Calculated properties

β-Si3N4(0001) terminated with 6.0 NH2/nm² and 6.0 NH/nm², etch step (*N)2Si(OH)2 + H2O(g) + NH3(g) → (*N)Si(OH)3 + *NH + NH3(g) (H2O breaking the Si-N back bond, with NH3 as the proton's relay; once the site has reacted with 1 H2O; the site also has a dative bond to *NH2), 1.50 nm² surface cell | r²SCAN+rVV10 (remark: other bonds change too; the saddle covers only a later part of the step) | interatomic Si-O distance in the activated complex (bond made by the reaction) 1.71 angstrom | N-H distance at the transition state (a bond that the reaction forms, shorter of two) 1.02 Å | N-H distance at the transition state (a bond that the reaction forms, longer of two) 1.42 Å | O-H separation at the saddle point (bond broken in the reaction) 2.23 angstrom | N-H separation at the saddle point (bond broken in the reaction) 1.29 angstrom | Si-N separation at the saddle point (bond broken in the reaction) 3.65 angstrom